| Crystal | Symmetry | Method | Calculated minimum direct band gap [eV] |
|---|---|---|---|
| monoclinic Rb3LaCl6 | C2/m, no. 12 | DD-RSH-CAM | 8.884 |